Computed values

junction of amorphous HfO2 and amorphous SiO2 between TiN(001) slabs with its oxygen content raised by 1.7 atoms per square nanometer, Si atom (bonded to 3 O at 1.61 to 1.67 Å and 1 Si at 2.41 Å; 1.5 Å from the defect's centre; 4.2 Å into the amorphous SiO2 from the electrode's outer plane) at an O vacancy (4.1 Å into the amorphous SiO2 from the electrode's outer plane) in a stack; r2SCAN ΔSCF (remark: atoms' shifts narrowly missed their lab check; one small model of the interface; the stack has a lower, rebuilt form; the frozen core made Si's shifts 12% too large in test molecules); Si 2p binding energy shift with respect to the same atom without the defect -0.76 eV
Si3N4/GaN system (polar GaN orientations), Si atom (bonded to 3 N at 1.76 to 1.85 Å and 1 Si at 2.58 Å; 1.7 Å from the defect's centre; 4.5 Å into the amorphous Si3N4 from the interface at the Ga face (0001) of GaN) at an N vacancy (charge -1; 3.4 Å into the amorphous Si3N4 from the interface at the Ga face (0001) of GaN) in a stack; HSE06 ΔSCF (remark: atoms' shifts narrowly missed their lab check; one small model of the interface; the frozen core made Si's shifts 12% too large in test molecules); Si 2p binding energy shift with respect to the same atom without the defect -1.92 eV
SiO2 on Si(001) (model 3), Si atom (bonded to 3 O at 1.63 to 1.65 Å and 1 Si at 2.53 Å; 1.3 Å from the defect's centre; 4.6 Å into the amorphous SiO2 from the interface) at an O vacancy (charge 0; 5.6 Å into the amorphous SiO2 from the interface) in a stack; r2SCAN ΔSCF on HSE06 geometries (remark: atoms' shifts narrowly missed their lab check; one small model of the interface; the frozen core made Si's shifts 12% too large in test molecules); Si 2p binding energy shift with respect to the same atom without the defect -0.65 eV
SiO2 (nitrided) on SiC (4H polytype, (11-20) plane), Si atom (bonded to 4 C at 1.85 to 1.96 Å; 3.0 Å from the defect's centre; 5.3 Å into the 4H-SiC from the other interface) at interstitial H (charge +1; 7.3 Å into the 4H-SiC from the interface) in a stack; HSE06 ΔSCF (remark: atoms' shifts narrowly missed their lab check; one small model of the interface; the frozen core made Si's shifts 12% too large in test molecules); Si 2p binding energy shift with respect to the average in the interior of defect-free 4H-SiC 0.98 eV
HfO2/SiO2/Si(001), Si atom (bonded to 4 O at 1.61 to 1.62 Å; 2.6 Å from the defect's centre; 2.7 Å into the amorphous SiO2 from the Si/SiO2 interface at the channel's lower face) at an O vacancy (charge 0; 2.5 Å into the amorphous SiO2 from the Si/SiO2 interface at the channel's lower face) in a stack; HSE06 ΔSCF (remark: atoms' shifts narrowly missed their lab check; one small model of the interface; atoms move off their sites; the frozen core made Si's shifts 12% too large in test molecules; includes this model's interface dipole); Si 2p BE shift (zero at the mean line inside defect-free Si) 3.96 eV
pseudomorphic Si0.5Ge0.5/Si(001), Si atom (bonded to 2 Si at 2.34 to 2.35 Å and 2 Ge at 2.38 to 2.44 Å; 3.9 Å from the defect's centre; 4.9 Å into the Si0.5Ge0.5 from the interface) at a Si vacancy (charge -2; 7.7 Å into the Si0.5Ge0.5 from the interface) in a stack; PBEsol ΔSCF on HSE06 geometries (remark: atoms' shifts narrowly missed their lab check; one small model of the interface; not converged with the cell's size; the frozen core made Si's shifts 12% too large in test molecules); Si 2p binding energy shift with respect to the same atom without the defect -0.63 eV; initial-state Si 2p binding energy shift relative to the same atom in the defect-free structure -0.54 eV; final-state (screening) contribution to the Si 2p binding energy shift relative to the same atom in the defect-free structure -0.09 eV
HfO2/SiO2 on Si0.75Ge0.25(001) strained to Si, Si atom (bonded to 3 Si at 2.30 to 2.34 Å and 1 Ge at 2.37 Å; 4.1 Å from the defect's centre; 6.0 Å into the Si0.75Ge0.25 from the Si0.75Ge0.25/SiO2 interface at the channel's upper face) at C on Si's site with added H (charge -1; 3.0 Å into the Si0.75Ge0.25 from the Si0.75Ge0.25/SiO2 interface at the channel's upper face) in a stack; r2SCAN ΔSCF on HSE06 geometries (remark: atoms' shifts narrowly missed their lab check; one small model of the interface; the alloy is an ordered stand-in; the frozen core made Si's shifts 12% too large in test molecules); Si 2p binding energy shift with respect to the same atom without the defect -0.54 eV
SiO2 on Si3N4, Si atom (bonded to 2 O at 1.62 to 1.63 Å, 1 N at 1.72 Å and 1 Si at 2.43 Å; 1.2 Å from the defect's centre; 0.2 Å into the amorphous Si3N4 from the interface) at an O vacancy (charge 0; 0.3 Å into the amorphous Si3N4 from the interface) in a stack; HSE06 ΔSCF (remark: atoms' shifts narrowly missed their lab check; one small model of the interface; the frozen core made Si's shifts 12% too large in test molecules); Si 2p binding energy shift with respect to the same atom without the defect -0.74 eV
SiO2 layer on the (1-100) surface of GaN, Si atom (bonded to 1 H at 1.44 Å and 3 O at 1.59 to 1.60 Å; bonded to the added H; 1.9 Å into the amorphous SiO2 from the interface) at an N vacancy with added 2 H (charge 0; spin moment 1 μB; 0.3 Å into the amorphous SiO2 from the interface) in a stack; r2SCAN ΔSCF on HSE06 geometries (remark: atoms' shifts narrowly missed their lab check; one small model of the interface; the mean of any spin-split line; atoms move off their sites; a lower structure may be missing; the frozen core made Si's shifts 12% too large in test molecules); Si 2p binding energy shift relative to the average inside the defect-free amorphous SiO2 -0.90 eV
HfO2/SiO2 bilayer on (001)-oriented Si0.5Ge0.5 epitaxially strained to the Si lattice, Si atom (bonded to 1 F at 1.60 Å, 1 O at 1.65 Å, 1 Si at 2.32 Å and 1 Ge at 2.33 Å; bonded to the added F; 0.8 Å into the Si0.5Ge0.5 from the Si0.5Ge0.5/SiO2 interface at the channel's upper face) at a Si dangling bond (backed by one Ge, one O and one Si) with added F (charge 0; 0.2 Å into the Si0.5Ge0.5 from the Si0.5Ge0.5/SiO2 interface at the channel's upper face) in a stack; HSE06 ΔSCF (remark: atoms' shifts narrowly missed their lab check; one small model of the interface; the alloy is an ordered stand-in; the frozen core made Si's shifts 12% too large in test molecules); Si 2p binding energy shift with respect to the same atom without the defect 0.93 eV
Si3N4/Si(001) stack, Si atom (bonded to 1 H at 1.48 Å, 1 N at 1.80 Å and 2 Si at 2.41 to 2.47 Å; bonded to the added H; 0.5 Å into the Si from the interface) at interstitial H (charge -1; 1.0 Å into the Si from the interface) in a stack; HSE06 ΔSCF (remark: atoms' shifts narrowly missed their lab check; one small model of the interface; the frozen core made Si's shifts 12% too large in test molecules); Si 2p binding energy shift with respect to the same atom without the defect -0.23 eV
Si3N4 on the polar faces of Al0.25Ga0.75N, Si atom (bonded to 4 N at 1.68 to 1.89 Å; 3.3 Å from the defect's centre; 5.0 Å into the amorphous Si3N4 from the interface at the N face (000-1) of Al0.25Ga0.75N) at an N vacancy (charge +3; 3.7 Å into the amorphous Si3N4 from the interface at the N face (000-1) of Al0.25Ga0.75N) in a stack; PBEsol ΔSCF on HSE06 geometries (remark: atoms' shifts narrowly missed their lab check; one small model of the interface; includes a wider rearrangement of the stack; atoms move off their sites; a bond of the stack has broken; the frozen core made Si's shifts 12% too large in test molecules); Si 2p binding energy shift relative to the average inside the defect-free amorphous Si3N4 1.63 eV; initial-state Si 2p CLS vs. the mean line of the defect-free a-Si3N4 interior 1.67 eV; core-hole relaxation contribution to the Si 2p chemical shift vs. the defect-free a-Si3N4 interior average -0.04 eV
monoclinic HfO2(001) on amorphous SiO2, Si atom (bonded to 3 O at 1.61 to 1.67 Å and 1 Si at 2.38 Å; 1.4 Å from the defect's centre; 0.9 Å into the amorphous SiO2 from the interface) at an O vacancy (charge 0; 1.9 Å into the amorphous SiO2 from the interface) in a stack; HSE06 ΔSCF (remark: atoms' shifts narrowly missed their lab check; one small model of the interface; the frozen core made Si's shifts 12% too large in test molecules); Si 2p binding energy shift with respect to the same atom without the defect -0.54 eV
argutite (GeO2), Si-Al pair (Si_{Ge}–Al_{Ge}), charge -1, atom: Si with 6 O at 1.76 to 1.85 Å, part of the defect; PBEsol ΔSCF on r2SCAN geometries (remark: such values missed their lab check; the frozen core may make Si's shifts 10 to 20% too large); ΔE_B(Si 2p) relative to Si_Ge (q = 0) -0.43 eV
4H-SiC, Fe interstitial (Fe_{i}), 4H polytype, charge +2, atom: Si with 4 C at 1.79 to 1.96 Å and 1 Fe at 2.11 Å, 2.1 Å from the defect; r2SCAN ΔSCF (remark: such values missed their lab check; the frozen core may make Si's shifts 10 to 20% too large); Si 2p binding energy shift with respect to the corresponding site in the pristine bulk 1.24 eV; Si 2p XPS chemical shift vs. the mean of all silicon sites in the defect-free crystal 1.26 eV; Si 2p initial-state CLS vs. the equivalent site in defect-free bulk 1.36 eV; screening contribution to the Si 2p binding-energy shift with respect to the corresponding site in the pristine crystal -0.12 eV